formula; space group; system; method; result
SeS; C2; electrons; HSE06 + SOC; "Seebeck coefficient at 300 K (doping 1e+18 per cm³) -534 μV/K; Seebeck coefficient at 300 K (doping 1e+19 per cm³) -338 μV/K; Seebeck coefficient at 300 K (doping 1e+20 per cm³) -162 μV/K; Seebeck coefficient at 300 K (doping 1e+21 per cm³) -65 μV/K"
orthorhombic barium gallium oxide BaGa₂O₄; Cmc2₁; temp. 300 K; r2SCAN meta-GGA; "cubic forces at classical thermal displacements percent of harmonic 18; four phonon percent of heat carrying phonons scattering 9; tunnelling percent of conductivity 15"
orthorhombic BiSbTe; Pnma; -; HSE06 + SOC; "undoped Seebeck coefficient (a, 300 K) -93 μV/K; undoped Seebeck coefficient (a, 600 K) -114 μV/K; undoped Seebeck coefficient (a, 900 K) -137 μV/K; undoped Seebeck coefficient (b, 300 K) 19 μV/K; undoped Seebeck coefficient (b, 600 K) 23 μV/K; undoped Seebeck coefficient (b, 900 K) 8 μV/K"
6H-SiC; P63mc; electrons; PBEsol on HSE06 bands; "drift mobility at 300 K 430 cm²/(V s); weighted mobility at 300 K 980 cm²/(V s); diffusion coefficient at 300 K 11 cm²/s; momentum relaxation time at 300 K 120 fs; acoustic branches share of resistance to nearest 5 percent 20; conductivity mass at 300 K 0.51 m_e"